Calculated properties

HSE predicts that tetragonal CaCu2SiAs (I4mm, No. 107) has a cell volume per atom of 17 Å^3/atom.
DD-r2SCANH predicts that trigonal CsRb2I3 (P-3m1, No. 164) has a calculated lowest direct bandgap of 6.379 eV.
GGA-PBEsol gives cubic NaKBr2 (Fm-3m, No. 225) a frequency of the lowest Γ-point optical mode (negative values denote imaginary frequencies) of 62.52 cm^-1, a one-third of the trace of the high-frequency dielectric tensor of 3.100, a long-wavelength index of refraction (isotropic average) of 1.761 and an extraordinary minus ordinary refractive index of 0.000.
HSE predicts that rhombohedral Ti2NbTa3N6 (R3, No. 146) has a N(E) within ~0.4 eV of EF of 0.293 states/eV per atom.
MACE-MPA-0 (machine-learned potential) predicts that Si6SnC2Ge3 (Fmm2) has a cell volume per atom of 18 Å^3/atom.
SevenNet-0 (machine-learned potential) gives rhombohedral PdRuF6 (R-3, No. 148) (+1% (0001) biaxial strain) a frequency of the lowest Γ-point optical mode (negative values denote imaginary frequencies) of 107.1 cm^-1.
r²SCAN gives triclinic ZnTiO3 (P-1, No. 2) (+2% (001) biaxial strain) (remark: without LO-TO splitting) a maximum zone-center phonon frequency (no LO-TO splitting) of 849 cm^-1.
HSE gives monoclinic NaTe (C2/m, No. 12) a cell volume per atom of 31 Å^3/atom.